DFT results

crystal & case & method & shortest O–Al bond length between adsorbate and surface [Å] & shortest C–Al bond length between adsorbate and surface [Å] & length of the longest Ru-C bond within the adsorbed species [Å] & max. C-C bond length (adsorbate) [Å] & length of the longest Ru-O bond within the adsorbed species [Å] & length of the longest C-O bond within the adsorbed species [Å] \\
\hline
Ru(acac)2(CO)2 adsorbed on Al-terminated RuAl(100) precovered with 1.9 CH3CH(CH2)CH3 per nm² & 1.61 nm² cell, acac: acetylacetonate & rev-vdW-DF2 & 1.81 & 2.12 & 2.34 & 1.52 & 2.30 & 1.46 \\